crystal & system & functional & remark & Ti 2p3/2 chemical shift referenced to the substrate's own Ti 2p3/2 line [eV] & initial-state Ti 2p3/2 chemical shift referenced to the substrate signal [eV] & final-state component of the Ti 2p3/2 CLS (referenced to the substrate line) [eV] \\
\hline
bare TiN(100) & surface Ti atom (bonded to 5 N, and to Cl of the adsorbate; 0.1 Å below the adsorbate-free surface's top heavy atom; one of 3 alike) beside reacted Si(nPr)Cl3 (split into C3H7Cl2Si (on Ti) and Cl (on Ti)), coverage 0.86 per nm² & r2SCAN ΔSCF on r2SCAN+rVV10 geometries & its lab check passed, but had no case like this; other products may be lower & 0.23 & 0.35 & -0.12 \\
bare (001) surface of C54-TiSi2 & surface Ti atom (bonded to 8 Si, and to F of the adsorbate; level with the adsorbate-free surface's top heavy atom; one of 3 alike) beside intact adsorbed hexafluorobutadiene, θ = 0.64 nm⁻² & r2SCAN ΔSCF on r2SCAN+rVV10 geometries & its lab check passed, but had no case like this; the thin slab distorts; the surface is metastable, as it has a lower form; at best metastable, as a reacted form is lower & 0.55 & 0.89 & -0.34 \\